DFT results

silicon carbodiimide nitride [Aea2, #41], Cr-for-Si substitution (CrSi)
functional: HSE06
closest chromium–nitrogen distance, charge state +1: 1.74 Å
off-center displacement of Cr (charge state +1): 0.02 Å
closest chromium–nitrogen distance, charge state 0: 1.78 Å
off-center displacement of Cr (charge state 0): 0.10 Å
closest chromium–nitrogen distance, charge state -1: 1.92 Å
off-center displacement of Cr (charge state -1): 0.25 Å

Al7BN8 [Cm, #8], Cr-for-Al substitution (CrAl), ordered alloy, Wyckoff position 4b, coordinated by 4 N at an average distance of 1.90 Å
functional: DD-RSH-CAM
closest chromium–nitrogen distance, charge state +3: 1.66 Å
off-center displacement of Cr (charge state +3): 0.14 Å
closest chromium–nitrogen distance, charge state +2: 1.71 Å
off-center displacement of Cr (charge state +2): 0.12 Å
closest chromium–nitrogen distance, charge state +1: 1.75 Å
off-center displacement of Cr (charge state +1): 0.13 Å